Computed values

Q: What does r2SCAN and r2SCAN+rVV10 give for rock-salt CaSe in Fm-3m?
A: The high-frequency dielectric constant ε∞ is 5.11, the ionic dielectric constant is 5.65, the refractive index is 2.26, the birefringence Δn is 0.000, the normal-incidence reflectance below the band gap is 0.149 and the electronic part of the polarisability (αel) is 7.11 Å³ per formula unit.
When CaSe (Fm-3m) is measured, the electronic permittivity is 5.04 (rock-salt) and the refractive index is 2.274 (B1, at 589 nm).